First-principles data

crystal	system	theory	remark	E<sub>t</sub> − E<sub>V</sub> (+1/0, o-HfO<sub>2</sub>) [eV]	E<sub>t</sub> − E<sub>V</sub> (0/-2, o-HfO<sub>2</sub>) [eV]
an O vacancy near the interface of orthorhombic HfO2(100) on amorphous SiO2	4.5 Å into the orthorhombic HfO2 from interface 1, at a site bonded to 3 Hf	DFT (r2SCAN)	one site in one model; the same calculation in HSE06 missed its lab check	3.47	4.51